Simulation summary

With HSE06+SOC, we obtain for holes in the valence band of triclinic stannous sulfide [P1̄] a highest power factor over relaxation time (300 K) of 6.5 ×10¹⁰ W/(m K² s), a highest power factor over relaxation time (600 K) of 20 ×10¹⁰ W/(m K² s) and a highest power factor over relaxation time (900 K) of 33 ×10¹⁰ W/(m K² s).
With HSE06+SOC, we obtain for holes in the valence band of cubic sodium antimony hexafluoride [Fm3̄m] (remark: The holes are so heavy that they may hop rather than move in bands, which the calculation assumes) a Seebeck coefficient at 300 K (doping 1e+18 per cm³) of 838 μV/K, a Seebeck coefficient at 300 K (doping 1e+19 per cm³) of 640 μV/K, a Seebeck coefficient at 300 K (doping 1e+20 per cm³) of 442 μV/K and a Seebeck coefficient at 300 K (doping 1e+21 per cm³) of 243 μV/K.
With r2SCAN+SOC, we obtain for holes in the valence band of tetragonal SnMgAg₂S₄ [I4̄] (remark: The undoped crystal's own electrons and holes change the coefficient by 10 μV/K or more up to 10¹⁸ per cm³ at 900 K, and the second set's often at heavier doping and lower temperature too. Those values hang on the gap, and on giving electrons and holes the same relaxation time. r2SCAN usually makes a gap too narrow. HSE06 gives these bands a gap of 1.94 eV) a Seebeck coefficient at 600 K (doping 1e+18 per cm³) of 703 μV/K, a Seebeck coefficient at 600 K (doping 1e+19 per cm³) of 506 μV/K, a Seebeck coefficient at 600 K (doping 1e+20 per cm³) of 314 μV/K and a Seebeck coefficient at 600 K (doping 1e+21 per cm³) of 151 μV/K.
Calculations on AlTa₃C₂ MAX phase with r2SCAN+SOC (remark: The undoped crystal's own electrons and holes change the coefficient by 10 μV/K or more up to 10²⁰ per cm³ at 300 K, up to 10²¹ at 600 K and up to 10²¹ at 900 K, and the second set's often at heavier doping and lower temperature too. Those values, of which some even have their sign reversed, hang on the overlap, and on giving electrons and holes the same relaxation time. r2SCAN can close a real gap. HSE06 gives these bands no gap) yield a undoped Seebeck coefficient (a, 300 K) of -21 μV/K, a undoped Seebeck coefficient (a, 600 K) of -21 μV/K and a undoped Seebeck coefficient (a, 900 K) of -17 μV/K.
With r2SCAN meta-GGA, we obtain for hexagonal CuLa₃SiS₇ [P6₃] (for T = 600 K) a lattice thermal conductivity of 1.4 W/(m K), an isotopically pure lattice thermal conductivity of 1.4 W/(m K), a lattice thermal conductivity in 100 nm grains of 1.1 W/(m K), a lattice thermal diffusivity of 0.77 mm²/s, an isochoric heat capacity of 1.78 MJ/(m³ K) and a heat capacity weighted anharmonic linewidth percent of frequency of 3.6.
Calculations on Sr2SiSe4 [Ama2] (at 300 K) with r2SCAN+rVV10 yield a median free path (heat carriers) of 7.2 nm, a median speed (heat carriers) of 1.6 km/s and a median lifetime (heat carriers) of 4.6 ps.
With HSE06 hybrid DFT, we obtain for orthorhombic SnBaOTe [Pnma] an electronic permittivity of 8.92, a refractive index of 2.99, a birefringence of 1.050, a reflectance below the gap of 0.248 and an electronic polarisability of 19.3 Å³ per formula unit.
With r2SCAN+U, we obtain for FeAlTeO6 [P-31c] (at 300 K) a lattice thermal conductivity within one 100 nm grain (a) of 7.9 W/(m K), a lattice thermal conductivity within one 100 nm grain (b) of 7.9 W/(m K) and a lattice thermal conductivity within one 100 nm grain (c) of 7.2 W/(m K).
Calculations on YCu2ScO4 [P-3m1] with r2SCAN meta-GGA yield a static permittivity of 12.8.
With r2SCAN meta-GGA, we obtain for tetragonal SrLi₂GeS₄ [I4̄2m] (for T = 600 K) a lattice thermal conductivity of 1.7 W/(m K), an isotopically pure lattice thermal conductivity of 1.7 W/(m K), a lattice thermal conductivity in 100 nm grains of 1.4 W/(m K), a lattice thermal diffusivity of 0.87 mm²/s, an isochoric heat capacity of 1.91 MJ/(m³ K) and a heat capacity weighted anharmonic linewidth percent of frequency of 5.5.
With r2SCAN+U and HSE06, we obtain for monoclinic Fe₃MnTe₄ [Cm] an elastic constant (C11) of 40.7 GPa, an elastic constant (C12) of 9.4 GPa, an elastic constant (C13) of 14.9 GPa, an elastic constant (C22) of 42.4 GPa, an elastic constant (C23) of 15.0 GPa and an elastic constant (C33) of 43.0 GPa.
Calculations on monoclinic Ag₂B₂SeS₃ [C2] (for T = 600 K) with r2SCAN meta-GGA yield a cubic forces at classical thermal displacements percent of harmonic of 24, a four phonon percent of heat carrying phonons scattering of 32 and a tunnelling percent of conductivity of 37.
Calculations on tetragonal CoLaGe [P4/nmm] with r2SCAN meta-GGA yield a percent change of axes for 1 percent of volume (a) of 0.29 and a percent change of axes for 1 percent of volume (c) of 0.41.
With r2SCAN meta-GGA, we obtain for orthorhombic Ta₃LuO₉ [Pnma] a highest phonon frequency of 932 cm-1, a highest longitudinal phonon frequency at gamma of 932 cm-1, a mean phonon frequency of 378 cm-1, a Debye temperature of the mean phonon frequency of 725 K, a widest phonon gap of 0 cm-1 and a zero point energy of 70.3 meV/atom.
With r2SCAN meta-GGA, we obtain for Rb2PdH4 [P42/mnm] a highest phonon frequency of 1874 cm-1, a mean phonon frequency of 604 cm-1, a Debye temperature of the mean phonon frequency of 1158 K, a widest phonon gap of 669 cm-1, a zero point energy of 112.2 meV/atom and an isochoric specific heat at 298 K of 0.378 J/(g K).
Calculations on orthorhombic GaBa₃Ge₃ [Imm2] with r2SCAN meta-GGA yield a plasma energy of 2.5 eV, a root mean square Fermi speed of 0.45 ×10⁶ m/s, a states of both spins at Fermi level of 0.37 per eV per atom, an electron phonon coupling lambda of 0.68, a transport electron phonon coupling of 0.71 and a phonon energy below which half of the transport coupling lies of 8.0 meV.